triclinic C₁₄H₁₈Cl₂N₂O₂ (space group P-1)
functional: r2SCAN+rVV10
energy separation ΔE to the next valence band: 0.87 eV

tetragonal Ba₅Dy₈Zn₄O₂₁ (space group I4/m)
functional: DFT-r2SCAN
energy separation ΔE to the next valence band: 0.01 eV

triclinic C₆H₈Na₂O₁₁S₂ (space group P-1)
functional: r2SCAN+rVV10
energy separation ΔE to the next valence band: 0.52 eV

Y3O2(SeO3)2Cl (space group Pnma)
functional: DFT-r2SCAN
energy separation ΔE to the next valence band: 0.00 eV

monoclinic HgGaAlTe₂Se₂ (space group C2)
functional: r2SCAN+rVV10
energy separation ΔE to the next valence band: 0.13 eV

cubic tungsten dinitride (space group Fd-3m)
functional: DFT-r2SCAN
energy separation ΔE to the next valence band: 0.00 eV

BaMg2P2 (space group I4/mmm)
functional: DFT-r2SCAN
energy separation ΔE to the next valence band: 0.65 eV

CsZnO (space group Immm)
functional: r2SCAN+rVV10
energy separation ΔE to the next valence band: 0.93 eV

Ca3AsBr3 (space group Pm-3m)
functional: r2SCAN+rVV10
energy separation ΔE to the next valence band: 0.00 eV

tetragonal NaLuMo₂O₈ (space group I-4)
functional: DFT-r2SCAN
energy separation ΔE to the next valence band: 0.00 eV

cubic Hf₃Ni₃As₄ (space group I-43d)
functional: DFT-r2SCAN
energy separation ΔE to the next valence band: 0.00 eV

hexagonal tripotassium antimonide (space group P6₃/mmc)
functional: r2SCAN+rVV10
energy separation ΔE to the next valence band: 0.00 eV

ZnInBrCl2 (space group P21/m)
functional: r2SCAN+rVV10
energy separation ΔE to the next valence band: 0.20 eV

monoclinic RbBaVSe₄ (space group P2₁/m)
functional: r2SCAN+rVV10
energy separation ΔE to the next valence band: 0.09 eV

trigonal Ac₂ONF (space group P3m1)
functional: DFT-r2SCAN
energy separation ΔE to the next valence band: 0.61 eV

cubic silver metaantimonate (space group Fd-3m)
functional: DFT-r2SCAN
energy separation ΔE to the next valence band: 0.00 eV